Simulation summary

transition-state theory on r2SCAN+rVV10 (no better than guessing on published processes) gives the initial uptake of tricarbonyl(cycloheptatriene)molybdenum after the inhibitor acetic acid (100 Pa; a layer with a one-molecule gap in each cell wherever it stays) on bare W(110) vs. amorphous Si3N4, NH2 and NH densities 4.3 and 4.3 nm⁻² (precursor at 10 Pa) (remark: this method missed its lab check on sticking probabilities; first steps on ideal surfaces, not a film's selectivity; one patch of a glass that a learned potential made; the slab has a lower form; this approach missed its lab check on selectivity; uptake on Si3N4 is rough; uptake on W(110) is rough) a log10 of the uptake rate on W(110) over that on Si3N4 (150 °C) of -7.8, a log10 of the uptake rate on W(110) over that on Si3N4 (250 °C) of -7.0 and a log10 of the uptake rate on W(110) over that on Si3N4 (350 °C) of -6.3.